First-principles data

* Pb2AlNbO6 [Fm-3m]: rSCAN hole conductivity effective mass (directional harmonic mean) 0.446 m_0
* orthorhombic cesium sodium palladium selenide CsNaPdSe2 [Imm2]: TASK hole conductivity effective mass (directional harmonic mean) 1.102 m_0
* tetragonal cadmium hafnium nitride CdHfN2 [I41/amd]: vdW-DF-cx hole conductivity effective mass (directional harmonic mean) 0.580 m_0
* hexagonal MgHCl [P63/mmc]: r2SCAN hole conductivity effective mass (directional harmonic mean) 0.872 m_0
* orthorhombic In3Al2P3Sb2 [Imm2], +1% uniaxial strain along [100], other dimensions held: PBEsol hole conductivity effective mass (directional harmonic mean) 0.125 m_0, energy relative to the unstrained structure 0.888 meV per atom, uniaxial stress (+ tensile, − compressive) 1.078 GPa
* monoclinic C6H4ClNO [P21], -1% biaxial strain in the (100) plane: rev-vdW-DF2 (remark: doubtful) hole conductivity effective mass (directional harmonic mean) 2.699 m_0
* orthorhombic lutetium oxybromide (LuOBr) [Pmmn]: r²SCAN+rVV10+SOC (remark: doubtful) hole conductivity effective mass (directional harmonic mean) 0.870 m_0
* rhombohedral Sc2CO [R-3m]: PBEsol hole conductivity effective mass (directional harmonic mean) 0.482 m_0
* AgP2BiSe6, 2D sheet: revTPSS hole conductivity effective mass (directional harmonic mean) 0.954 m_0
* Ba2ZnS3 [Pnma], +0.8% biaxial strain in the (001) plane: PBEsol hole conductivity effective mass (directional harmonic mean) 0.679 m_0, energy relative to the unstrained structure 0.846 meV per atom, mean in-plane stress (negative in compression) 0.651 GPa
* tetragonal ordered Si0.5Ge0.5S2 [I-4], -3% biaxial strain in the (100) plane, other dimensions held: SCAN (remark: doubtful) hole conductivity effective mass (directional harmonic mean) 1.076 m_0
* HgCl2 [Cmc21]: r²SCAN+rVV10 (remark: doubtful) hole conductivity effective mass (directional harmonic mean) 2.869 m_0